Computed values

crystal, space group, system, functional, remark, result
wurtzite zinc monoxide, No. 186, Cr_Zn defect, r2SCAN, -, "unpaired electrons (charge +2) 2; unpaired electrons (charge +1) 3; local moment on the Cr atom (charge +2, in its PAW sphere) 1.78 μB; local moment on the Cr atom (charge +1, in its PAW sphere) 2.56 μB"
tetragonal perovskite lead titanium oxide, -, Mo_i defect, r2SCAN, the spin is unsure; a lower state may be missing, "unpaired electrons (charge +6) 0.0; unpaired electrons (charge +5) 1; unpaired electrons (charge +4) 2; unpaired electrons (charge +2) 4; local moment on the Mo atom (charge +5, in its PAW sphere) 0.76 μB; local moment on the Mo atom (charge +4, in its PAW sphere) 1.45 μB"
YAl3N4, No. 8, "Fe_Y defect, atomically ordered alloy", r2SCAN, -, "unpaired electrons (charge +2) 3; unpaired electrons (charge +1) 4; unpaired electrons (charge 0) 5; unpaired electrons (charge -1) 4; local moment on the Fe atom (charge +2, in its PAW sphere) 2.65 μB; local moment on the Fe atom (charge +1, in its PAW sphere) 3.31 μB"
B-tantalum(V) oxide, No. 15, Li_Ta defect, r2SCAN, the spin is unsure, unpaired electrons (charge +2) 2; unpaired electrons (charge +1) 1; unpaired electrons (charge 0) 0.0; unpaired electrons (charge -1) 1; unpaired electrons (charge -2) 0.0; unpaired electrons (charge -4) 0.0
wurtzite cadmium(II) sulfide, -, Sb_Cd defect, r2SCAN+rVV10, -, "unpaired electrons (charge +3) 0.0; unpaired electrons (charge +2) 1; unpaired electrons (charge +1) 0.0; local moment on the Sb atom (charge +2, in its PAW sphere) 0.11 μB"
HfZrO4, Cmmm, B on Hf's site, r2SCAN, -, unpaired electrons (charge +3) 0.0; unpaired electrons (charge +2) 1; unpaired electrons (charge +1) 0.0; unpaired electrons (charge -1) 0.0
ZrO2, P42/nmc, interstitial Pt, r2SCAN, the spin is unsure; a lower state may be missing, "unpaired electrons (charge +5) 1; unpaired electrons (charge +4) 0.0; unpaired electrons (charge +2) 0.0; unpaired electrons (charge 0) 0.0; local moment on the Pt atom (charge +5, in its PAW sphere) 0.00 μB"
orthorhombic lead zirconium oxide, -, Mg_Zr defect, r2SCAN, -, unpaired electrons (charge -1) 1; unpaired electrons (charge -2) 0.0
cubic yttrium(III) oxide, No. 206, "Zr_Y defect, 8a site, CN = 6 (O), d_avg = 2.28 Å", r2SCAN, -, unpaired electrons (charge +1) 0.0; unpaired electrons (charge 0) 1
monoclinic arsenic(III) selenide, No. 14, "Na_As defect, site 4e (3 × Se, mean bond length 2.42 Å)", r2SCAN+rVV10, -, "unpaired electrons (charge +2) 0.0; unpaired electrons (charge +1) 1; unpaired electrons (charge 0) 0.0; unpaired electrons (charge -2) 0.0; local moment on the Na atom (charge +1, in its PAW sphere) 0.00 μB"
MgO, Fm-3m, Cr on Mg's site, r2SCAN, -, "unpaired electrons (charge +3) 1; unpaired electrons (charge +2) 2; unpaired electrons (charge +1) 3; unpaired electrons (charge 0) 4; local moment on the Cr atom (charge +3, in its PAW sphere) 1.20 μB; local moment on the Cr atom (charge +2, in its PAW sphere) 1.88 μB"
rhombohedral barium titanium oxide, No. 160, C_i defect, r2SCAN, the spin is unsure; a lower state may be missing, "unpaired electrons (charge +4) 0.0; unpaired electrons (charge +2) 0.0; unpaired electrons (charge -1) 1; unpaired electrons (charge -2) 0.0; local moment on the C atom (charge -1, in its PAW sphere) 0.25 μB"
rhombohedral yttrium oxide fluoride, -, Ru_i defect, r2SCAN, the spin is unsure; a lower state may be missing, "unpaired electrons (charge -2) 0.0; local moment on the Ru atom (charge +5, in its PAW sphere) 1.97 μB; local moment on the Ru atom (charge +4, in its PAW sphere) 1.48 μB; local moment on the Ru atom (charge +3, in its PAW sphere) 0.90 μB; local moment on the Ru atom (charge +1, in its PAW sphere) 0.83 μB; local moment on the Ru atom (charge 0, in its PAW sphere) 1.73 μB"
rhombohedral aluminum trifluoride, -, Zn_Al defect, r2SCAN, -, unpaired electrons (charge 0) 1; unpaired electrons (charge -1) 0.0
zinc-blende boron monophosphide, No. 216, Al_i defect, r2SCAN, a lower state may be missing; the spin is unsure, "unpaired electrons (charge +3) 0.0; unpaired electrons (charge +2) 1; unpaired electrons (charge +1) 0.0; unpaired electrons (charge 0) 1; local moment on the Al atom (charge +2, in its PAW sphere) 0.06 μB; local moment on the Al atom (charge 0, in its PAW sphere) 0.04 μB"
1T-hafnium(IV) sulfide, -, Mo_i defect, r2SCAN+rVV10, a lower state may be missing; the spin is unsure, unpaired electrons (charge +3) 3; unpaired electrons (charge +2) 2; unpaired electrons (charge +1) 1
alpha-Si3N4, P31c, "P on N's site, on the 6c site with 3 Si neighbours at a mean 1.73 Å", r2SCAN, -, "unpaired electrons (charge +2) 0.0; unpaired electrons (charge +1) 1; unpaired electrons (charge 0) 0.0; unpaired electrons (charge -2) 0.0; local moment on the P atom (charge +1, in its PAW sphere) 0.34 μB"
β-Ga2O3, C2/m, "Sb on Ga's site, on the 4i site with 6 O neighbours at a mean 2.00 Å", r2SCAN, -, unpaired electrons (charge +2) 0.0; unpaired electrons (charge +1) 1; unpaired electrons (charge 0) 0.0
zinc-blende Ge0.5Si0.5, -, K_Si defect, r2SCAN, -, "unpaired electrons (charge +1) 0.0; unpaired electrons (charge 0) 1; unpaired electrons (charge -1) 0.0; local moment on the K atom (charge 0, in its PAW sphere) 0.04 μB"
A-lanthanum(III) oxide, -, vanadium atom occupying a lanthanum lattice site, r2SCAN, -, unpaired electrons (charge +2) 0.0; unpaired electrons (charge +1) 1; unpaired electrons (charge 0) 2; unpaired electrons (charge -1) 3; unpaired electrons (charge -2) 4; unpaired electrons (charge -4) 4
HfO2, Pca21, Ag on Hf's site, r2SCAN, the spin is unsure, "unpaired electrons (charge +1) 0.0; unpaired electrons (charge 0) 1; unpaired electrons (charge -2) 1; unpaired electrons (charge -3) 0.0; local moment on the Ag atom (charge 0, in its PAW sphere) 0.22 μB; local moment on the Ag atom (charge -2, in its PAW sphere) 0.48 μB"
2H-tungsten(IV) selenide, No. 194, Fe_W defect, r2SCAN+rVV10, -, "unpaired electrons (charge +1) 1; unpaired electrons (charge -1) 3; unpaired electrons (charge -2) 4; unpaired electrons (charge -3) 5; local moment on the Fe atom (charge +1, in its PAW sphere) 1.48 μB; local moment on the Fe atom (charge -1, in its PAW sphere) 2.60 μB"
cubic SrTiO3, Pm-3m, interstitial C, r2SCAN, the perfect host is probably unstable at 0 K; the spin is unsure; a lower state may be missing, unpaired electrons (charge +4) 0.0; unpaired electrons (charge 0) 0.0; unpaired electrons (charge -1) 1; unpaired electrons (charge -2) 0.0
orthorhombic tritantalum pentanitride, -, Ni_i defect, r2SCAN, a lower state may be missing, "unpaired electrons (charge +4) 0.0; unpaired electrons (charge +3) 1; unpaired electrons (charge +2) 2; unpaired electrons (charge +1) 1; unpaired electrons (charge 0) 0.0; local moment on the Ni atom (charge +3, in its PAW sphere) 0.63 μB"